Crystal; Space group; Theory; Enthalpy of formation [eV per atom]
BeP2; C2/c, #15; r2SCAN+rVV10; -0.4